{"formula": "La4InTe3 (100) surface", "sg": "I4/mmm, tetragonal", "case": "film thickness 16.0 Å", "xc": "HSE12", "calculated band-gap energy [eV]": 0.00}
{"formula": "Sr2MgIn2", "sg": "P4/mbm, tetragonal", "case": "Sn dopant on an In site, on 1 of 12 sublattice sites", "xc": "r2SCAN meta-GGA", "electronic density of states near the Fermi level (within about 0.4 eV) [states/eV per atom]": 0.735}
{"formula": "GaAs", "case": "Ti dopant on a Ga site, on 1 of 16 sublattice sites", "xc": "MACE-MPA-0 (machine-learned potential)", "ΔE_sub [eV]": 0.58}
{"formula": "Ba2F2BrI", "sg": "P4mm", "case": "neutral Br vacancy, 24-atom cell", "xc": "r2SCAN+D3(BJ)-ATM", "total spin magnetic moment of the cell [μ_B]": 1, "largest local magnetic moment (spin contribution) [μ_B]": 0.021}
{"formula": "Mg3Cd3S2Se4", "sg": "Cm", "case": "Br substituting for Se (site 2 of 4), 1 in 12", "xc": "r2SCAN meta-GGA", "calculated largest spacing between adjacent energy levels near the Fermi level [eV]": 2.143, "calculated occupied-unoccupied gap [eV]": 0.000}
{"formula": "L12 Pt3Sn", "sg": "Pm-3m", "case": "Ti substituting for Sn, 1 in 8", "xc": "DFT (PBEsol)", "ΔE_sub [eV]": -1.94}
{"formula": "WPt9In2", "sg": "P4/mmm, tetragonal", "case": "neutral Pt vacancy defect (site 2 of 4), 24-atom host supercell", "xc": "AM05", "electronic density of states near the Fermi level (within about 0.4 eV) [states/eV per atom]": 0.535}
{"formula": "RhSbSe", "sg": "P2_13, cubic", "case": "Sn dopant on a Sb site, on 1 of 16 sublattice sites", "xc": "MS0", "remark": "doubtful: it includes the strain energy of another functional's geometry", "ΔE_sub [eV]": 0.79}
{"formula": "SrLu2O4", "sg": "Fddd", "case": "K substituting for Sr, 1 in 4", "xc": "vdW-DF-C09", "calculated largest spacing between adjacent energy levels near the Fermi level [eV]": 3.112, "calculated occupied-unoccupied gap [eV]": 0.000}
{"formula": "Ba3NF3", "sg": "P21/m", "case": "(010) surface, 8.0 Å film", "xc": "r2SCAN meta-GGA", "calculated direct band gap [eV]": 1.150}
{"formula": "Pb2GeBr6", "sg": "P-31m, trigonal", "case": "Sb dopant on a Pb site, on 1 of 6 sublattice sites", "xc": "PBEsol+SOC", "remark": "doubtful", "maximum absolute local orbital moment [μ_B]": 0.019}
{"formula": "ZrCd", "sg": "P4/nmm", "xc": "r2SCAN meta-GGA", "a [angstrom]": 3.114, "c-axis lattice parameter [angstrom]": 9.003, "measured": "a = 3.124, c = 8.75 Å (B11)"}
{"formula": "AuBi2Te", "sg": "R-3m", "case": "neutral Te vacancy, 28-atom cell, from the pure elements", "xc": "DFT (PBEsol)", "remark": "doubtful", "formation energy [eV]": 0.73}
{"formula": "CsKPb2Br6", "sg": "Amm2, orthorhombic", "xc": "r2SCAN+D3(BJ)", "calculated band-gap energy [eV]": 3.17}
{"formula": "CaPtSn (10-10) surface", "sg": "P-62m, hexagonal", "case": "film thickness 12.7 Å", "xc": "HSE12s", "electronic density of states near the Fermi level (within about 0.2 eV) [states/eV per atom]": 0.392}
{"formula": "Mg4SiGe3P2As6", "sg": "P1", "xc": "B1WC", "calculated band-gap energy [eV]": 1.99}
{"formula": "Zr3Pd5", "sg": "P4/mmm, tetragonal", "case": "Au dopant on a Pd site (site 2 of 3), on 1 of 20 sublattice sites", "xc": "DFT (PBEsol)", "electronic density of states near the Fermi level (within about 0.4 eV) [states/eV per atom]": 0.605}
{"formula": "YHfNi", "sg": "P4/nmm", "case": "(101) surface, 14.6 Å film", "xc": "HSE12", "remark": "doubtful: it includes the strain energy of another functional's geometry", "E_surf [J/m²]": 1.69}
{"formula": "Na3Ba3As2Bi", "sg": "P-62m, hexagonal", "xc": "PET-OMat-S (machine-learned potential)", "polycrystalline shear modulus in the Voigt-Reuss-Hill approximation [GPa]": 19.42, "E_Hill [GPa]": 47.17, "C11 [GPa]": 47.89, "C12 [GPa]": 13.49, "C13 [GPa]": 16.69, "C33 [GPa]": 60.53}
{"formula": "ZrTiCu2Si4", "sg": "P4mm, tetragonal", "case": "neutral Ti vacancy defect, supercell size: 32 atoms, reference: pure elements", "xc": "DFT-LDA", "remark": "doubtful: it includes the strain energy of another functional's geometry", "formation energy [eV]": 3.99}
{"formula": "SrMg2Rh2", "sg": "I4/mmm, tetragonal", "xc": "HSE06 hybrid DFT", "electronic density of states near the Fermi level (within about 0.4 eV) [states/eV per atom]": 0.305, "polycrystalline shear modulus in the Voigt-Reuss-Hill approximation [GPa]": 28.45, "E_Hill [GPa]": 75.03, "C11 [GPa]": 106.7, "C12 [GPa]": 31.86, "C13 [GPa]": 60.23}
{"formula": "MgCdZn2Te4", "sg": "P3m1, trigonal", "xc": "DFT-LDA", "effective mass of electrons [m_0]": 0.08}
{"formula": "ZrMo2N3", "sg": "P6_3/mcm, hexagonal", "xc": "r2SCAN meta-GGA", "a [angstrom]": 5.073, "c-axis lattice parameter [angstrom]": 5.762}
{"formula": "OsSbTe (110) surface", "sg": "P2_1/c, monoclinic", "case": "film thickness 8.9 Å", "xc": "DFT (PBEsol)", "E_surf [J/m²]": 1.64}